{"compound": "α-cristobalite SiO2(101) slab bearing 4.9 single silanols (≡Si-OH) per square nanometer of surface", "system": "band of the C-H stretch of CH bonded to two C and Hf (5 modes per cell) at the reacting site before the step O-Hf(C5H5)(OH)2* + H2O → O-Hf(OH)3* + CpH (earlier: HfCp(NMe2)3 binds at O-H and loses NMe2 as HNMe2, then H2O replaces the grafted group's NMe2 with OH, releasing HNMe2 (twice)), 1.6 nm² supercell", "method": "r2SCAN+rVV10", "remark": "such values missed their lab check in r2SCAN+rVV10", "harmonic wavenumber of the band's lowest mode [cm-1]": 3196, "harmonic wavenumber of the band's highest mode [cm-1]": 3227}